DFT results

PBEsol on HSE06 geometries gives Nb on the Zr site in monoclinic zirconium oxide (charge 0, spin 1/2, about C1 symmetry, nucleus: O with 2 Zr at 2.07 to 2.08 Å and 1 Nb at 2.08 Å, 2.08 Å from the atom with the most spin) (remark: the sign means little, as η is near 1) a ¹⁷O quadrupole coupling constant of 0.84 MHz.

r2SCAN ΔSCF on r2SCAN+rVV10 geometries gives an Al atom (bonded to O and 2 C, and to O of the surface) of intact adsorbed AlMe2(OiPr) on bare m-HfO2(001) surface (surface concentration Γ = 0.95 nm⁻²) (remark: not checked against measurements; the surface is metastable, as it has a lower form; at best metastable, as a reacted form is lower; a bond of the surface opens) an Al 2p3/2 XPS chemical shift with respect to Al bound to O and 2 C in gas-phase dimethylaluminium isopropoxide of -0.99 eV, an initial-state part of the Al 2p3/2 shift (relative to Al bonded to O and 2 C in gaseous AlMe2(OiPr)) of 0.29 eV and a ΔBE_fs(Al 2p3/2) relative to Al bonded to O and 2 C in gas-phase AlMe2(OiPr) of -1.28 eV.

HSE06 ΔSCF predicts that a C atom (bonded to 1 H at 1.10 Å and 3 Si at 1.86 to 1.87 Å; bonded to the added H; 1.0 Å into the 4H-SiC from the interface at the Si face (0001) of 4H-SiC) at a Si vacancy with added 3 H (charge 0; spin moment 1 μB; 3.1 Å into the 4H-SiC from the interface at the Si face (0001) of 4H-SiC) in a stack of SiO2 on the polar faces of 4H-SiC (remark: atoms' shifts narrowly missed their lab check; one small model of the interface; the mean of any spin-split line) has a C 1s CLS vs. the mean BE inside defect-free 4H-SiC of 0.39 eV.

HISS gives W-on-Hf substitution near the interface between an amorphous HfO2 overlayer and a WS2 monolayer (2.2 Å from interface 1 in a-HfO2, coordinated by 7 O) (remark: one site in one model; not converged with the cell's size; its depth differs with its charge; the same calculation in HSE06 missed its lab check) a defect level (+2/+1) above the valence band edge of monolayer WS2 of 1.67 eV.

HSE06 predicts that holmium-doped Hf0.5Zr0.5O2 in the polar Pca2_1 phase, Ho on 18.8% of cation sites with compensating V_O on 4.69% of O sites (unstressed, one Hf13Zr13Ho6O61 special quasi-random structure, single-domain, long axis labelled 1, positive 3 along the polarization relative to the fluorite parent phase) (remark: not checked against measurements; the polar phase is strongly distorted; a more distorted form of the stress-free polar phase is lower) has a 31 component of the piezoelectric stress tensor e of 0.03 C m⁻², a 32 component of the piezoelectric stress tensor e of -0.39 C m⁻², a 15 component of the piezoelectric stress tensor e of 0.04 C m⁻² and a 24 component of the piezoelectric stress tensor e of 0.47 C m⁻².

rev-vdW-DF2 + harmonic transition-state theory gives outward migration of H at the Si-terminated (011) surface of MnP-type RhSi (axes b < a < c, the most weakly bound atom of an adsorbed layer of 10.1 H atoms/nm² (8 per cell), with the others left on the surface, from its most stable site 2.15 to 4.3 Å deep to that up to 2.15 Å deep, no tunneling) (remark: not checked against measurements) a rate constant at 200 °C expressed as log₁₀(k/s⁻¹) of 9.5, a rate constant at 300 °C expressed as log₁₀(k/s⁻¹) of 10.2 and a rate constant at 400 °C expressed as log₁₀(k/s⁻¹) of 10.6.

LAK on r2SCAN geometries predicts that an O atom (bonded to 1 In and 2 Ga; 2.89 Å from the defect) at interstitial H (charge -1; as a hydroxyl; nearest metals In at 2.4 Å, Ga at 2.4 Å, Ga at 2.5 Å, Ga at 2.8 Å and Ga at 3.1 Å) in a-InGaO (In:Ga = 1:1) (remark: such values missed their lab check; a learned potential made the glass; it may ionize in a larger cell; metals trap two of the electrons, and in HSE06 such forms are almost never as stable as charge +1) has a ¹⁷O quadrupole coupling constant (C_Q) of 3.93 MHz.

DD-r2SCAN predicts that the complex formed by Cl on the O site and F on the O site in sapphire (aluminium oxide) (ground-state configuration in each charge state) (remark: not checked against measurements) has a lowest diagonal component of the elastic dipole tensor in its principal axes, for charge state -2 and a Fermi level at the valence band edge (positive if it swells the crystal) of 24.5 eV, a P_2 (principal elastic dipole components ordered P_1 ≤ P_2 ≤ P_3, positive = expansive), q = -2, E_F = E_VBM of 48.2 eV and an elastic dipole tensor, max. principal value (q = -2, E_F at VBM, > 0 for expansion) of 71.4 eV.